First-principles data

Zr(NMe2)4 adsorbed on β-Si3N4(0001) with 6.0 F and 6.0 NH per nm², coverage 0.67 per nm², reacted: split into ZrC6H18N3F (with F from the surface, unbound) and C2H6N (on Si), 1 Zr-N bond opened; r2SCAN+rVV10 (remark: not checked against measurements; other products may be lower); reactive adsorption energy from the gas (negative if exothermic) -1.41 eV
adsorption system of H2Se on hydroxylated ZrO2(-111) (monoclinic phase), 4.5 bridging OH nm^-2, coverage 0.75 per nm², reacted: split into SeH (on Zr) and H (on O), 1 Se-H bond opened; RPBE-D3//r2SCAN+rVV10 (remark: not checked against measurements; other products may be lower); reactive adsorption energy from the gas (negative if exothermic) -1.18 eV
B2H6 adsorbate on a bare silicon (100) substrate, p(2×2) buckled-dimer surface, coverage 0.85 per nm², reacted: 1 of its B on 1 Si, 1 of its H on 1 Si, rearranged, and in the adsorbate 1 B-H bond opened; RPBE-D3//r2SCAN+rVV10 (remark: the same calculation in r2SCAN+rVV10 missed its lab check; other products may be lower); reactive adsorption energy from the gas (negative if exothermic) -0.99 eV
F2 adsorbed on monolayer WSe2 (freestanding), coverage 0.66 per nm², reacted: split into 2 × F (on Se), 1 F-F bond opened; HSE06-D3//r2SCAN+rVV10 (remark: not checked against measurements); reactive adsorption energy from the gas (negative if exothermic) -1.80 eV
AlHMe2 adsorbed on fluorinated monoclinic HfO2(-111), with 18.3 F per nm², coverage 0.76 per nm², reacted: split into AlCH3 (on F) and CH4 (unbound), 1 Al-H and 1 Al-C bonds opened and 1 C-H bond formed; r2SCAN+rVV10 (remark: not checked against measurements; counts from the monomer, though the vapour can be largely dimers; the surface is metastable, as it has a lower form; other products may be lower); reactive adsorption energy from the gas (negative if exothermic) -1.90 eV
SiMe2(NMe2)2 adsorbed on bare θ-TaN(0001), ending in Ta, coverage 1.12 per nm², reacted: split into SiC4H12N (on Ta) and C2H6N (on Ta), 1 Si-N bond opened; r2SCAN+rVV10 (remark: this method missed its lab check; the surface is metastable, as it has a lower form; other products may be lower); reactive adsorption energy from the gas (negative if exothermic) -3.48 eV
SiPh(OMe)3 adsorbed on dried amorphous SiO2, with strained, exposed Si and 1.4 free OH per nm², coverage 0.69 per nm², reacted: split into SiC8H11O2 (on O) and CH3O (on Si), 1 Si-O bond opened; ωB97M-V//r2SCAN+rVV10 (remark: the same calculation in r2SCAN+rVV10 missed its lab check; one small patch, and a learned potential made the glass; the surface is metastable, as it has a lower form; other products may be lower); reactive adsorption energy from the gas (negative if exothermic) -2.24 eV
MoO2Cl2 adsorbed on bare RuAl(110), coverage 1.00 per nm², reacted: split into MoOCl2 (on Al and Ru) and O (on Al and Ru), 1 Mo-O bond opened; r2SCAN+rVV10 (remark: this method missed its lab check; other products may be lower); reactive adsorption energy from the gas (negative if exothermic) -3.42 eV
AsH3 on an otherwise clean Mo(110) surface, coverage 0.89 per nm², reacted: split into As (on Mo) and 3 × H (on Mo), 3 As-H bonds opened; vdW-DF2 (remark: the same calculation in r2SCAN+rVV10 missed its lab check; other products may be lower); reactive adsorption energy from the gas (negative if exothermic) -3.94 eV
HfCp(NMe2)3 adsorbed on Ru(0001), with a full layer of H in fcc hollows, coverage 0.99 per nm², reacted: HfC11H24N3 (with H from the surface, unbound); rev-vdW-DF2 (remark: not checked against measurements; other products may be lower); reactive adsorption energy from the gas (negative if exothermic) -1.20 eV
Zr(NEtMe)4 adsorbed on hydroxylated anatase TiO2(001), with 4.7 terminal OH per nm², coverage 0.39 per nm², reacted: ZrC12H34N4 (with H2 from the surface, on O); RPBE-D3//r2SCAN+rVV10 (remark: not checked against measurements; the real surface's reconstruction is left out; other products may be lower); reactive adsorption energy from the gas (negative if exothermic) -3.29 eV
InMe3 adsorbed on Ge(100)-(2×1), with one Cl on each dimer atom, coverage 0.78 per nm², reacted: split into InC2H6Cl (with Cl from the surface, unbound) and CH3 (on Ge), 1 In-C bond opened; r2SCAN+rVV10 (remark: not checked against measurements; other products may be lower); reactive adsorption energy from the gas (negative if exothermic) -1.91 eV